DFT results

Within DFT-r2SCAN, monoclinic YSc3Si6Ge6 (space group Cm) is found to have a DOS near EF (about ±0.4 eV) of 0.332 states/eV per atom, a Voigt–Reuss–Hill shear modulus of 63.85 GPa, an E_Hill of 154.8 GPa, an E_mix (ref. Y2Si3Ge3 and Sc2Si3Ge3, both C2/m) of 9.568 meV atom⁻¹, a νH of 0.212 and a speed of sound (longitudinal, polycrystalline) of 6.077 km/s.